First-principles data

HSE gives K3Cu3Ta2S8 [C2/c] a computed band gap of 3.2 eV. HSE predicts that C16H11ClN2O4 [P-1] has a computed band gap of 3.1 eV. HSE predicts that rhombohedral TiHf3Sc4N8 [R-3m] has a computed band gap of 0.0 eV. r2SCAN+rVV10 predicts that tetragonal ZnBaSe2 [P42/m] has a computed band gap of 2.2 eV.